DFT results

Q: What does DFT-r2SCAN give for Mg3MnNi2 [Fd-3m]?
A: The calculated Eg is 0.00 eV.